{"formula": "amorphous In-Ga-Zn oxide (In:Ga:Zn = 2:3:1)", "case": "O atom (neighbours Ga at 1.82 Å (which has 3 O), Zn at 1.97 Å (4 O), In at 2.26 Å (6 O); 1.74 Å from the defect) at an O vacancy (charge 0; the missing O was bonded to 1 In, 1 Ga and 1 Zn; nearest metals Ga at 1.4 Å, Zn at 2.0 Å, In at 2.0 Å, In at 3.3 Å and Zn at 3.4 Å)", "xc": "DFT (r2SCAN)", "remark": "such values missed their lab check; a learned potential made the glass", "¹⁷O quadrupolar coupling constant C_Q [MHz]": 4.40, "η (EFG)": 0.46}
{"formula": "5-coordinated surface site of ScF3 (100)", "case": "reaction Sc(NMe2)2* + F* → Sc vacancy + ScF(NMe2)2(g) at a top Sc atom (originally bonded to 5 F), 1.62 nm² surface cell", "xc": "HSE06-D3(BJ)//r²SCAN+rVV10", "remark": "not checked against measurements; a state may be metastable; the vacancy's form may be peculiar to r2SCAN+rVV10", "energy to desorb the etch product [eV]": 5.61}
{"formula": "non-crystalline InGaZnO4", "case": "Zn atom (bonded to 4 O and 1 H; to 5 O without the defect; 1.70 Å from the defect) at interstitial H (charge -1; as H on metal; nearest metals Ga at 1.7 Å, Zn at 1.7 Å, Zn at 2.8 Å, Ga at 3.1 Å and Zn at 3.2 Å)", "xc": "DFT (r2SCAN)", "remark": "such values missed their lab check; a learned potential made the glass; usually not the lowest form at this charge", "C_Q (e²qQ/h) of ⁶⁷Zn [MHz]": -20.4, "η (EFG)": 0.36}
{"formula": "Si-O hydrolysis step in acidic wet etching of SiO2 (modeled by the SiF3-OSi(OH)3 cluster) with aqueous H3O⁺", "case": "3 additional explicit water molecules, 1 M etchant, associative mechanism", "xc": "ωB97M-V/SMD//B3LYP-D4", "remark": "this method missed its lab check; the change with temperature is unreliable; probably too high, as the hydronium must stay beside the bond", "activation free energy at 80 °C (largest rise from the reactants or any earlier minimum) [kJ mol⁻¹]": 80.9, "per-bond log10 TST rate (rate in s⁻¹) for 1 M etchant at T = 80 °C": 0.9, "activation free energy at 160 °C (largest rise from the reactants or any earlier minimum) [kJ mol⁻¹]": 99.9, "per-bond log10 TST rate (rate in s⁻¹) for 1 M etchant at T = 160 °C": 0.9}